Formula; Space group; System; Method; Remark; Result
monoclinic HfTi3MoIr3; C2/c, monoclinic; -; r²SCAN; -; "mean distance from Ti to its 14 nearest neighbours 2.904 Å; mean distance from Hf to its 14 nearest neighbours 2.921 Å"
α-B; R-3m; (10-11) surface, 4.0 Å film; HSE06; doubtful: it includes the strain energy of another functional's geometry; surface energy 2.5 J/m²